Simulation summary

When anatase O2Ti (space group I4_1/amd, tetragonal) is calculated with r2SCAN+D3(BJ), the lowest optical phonon at the zone centre (negative if imaginary) is 142.8 cm⁻¹, the mean electronic relative permittivity is 6.007, the long-wavelength refractive index (mean over directions) is 2.451 and the birefringence (extraordinary less ordinary index) is -0.092. Measurements on O2Ti (I41/amd) find an electronic permittivity of 6.25 (anatase, at 600 nm), a refractive index of 2.55 (anatase, powder) and a size of the birefringence of 0.073 (anatase, at 589 nm, uniaxial negative).

We ran SevenNet-0 (machine-learned potential) on MgMnS2 (space group R3m) (remark: not the ground state) and found that its lowest optical phonon at the zone centre (negative if imaginary) is 80.68 cm⁻¹.